Computed values

| Formula | System | Theory | on-site IFC along the stiffest principal axis (rest of the lattice fixed) [eV/Å²] | Intermediate principal value of the onsite force-constant tensor Φ<sub>ii</sub> (all other atoms clamped) [eV/Å²] | on-site force constant along the softest direction (all other atoms fixed) [eV/Å²] |
|---|---|---|---|---|---|
| ferroelectric orthorhombic HfO<sub>2</sub> | Mg–Si complex (Mg<sub>Hf</sub>–Si<sub>Hf</sub>), charge -3, C1 symmetry, atom: the defect's Si, with 3 O as neighbours | r²SCAN | 31.1 | 30.0 | 18.8 |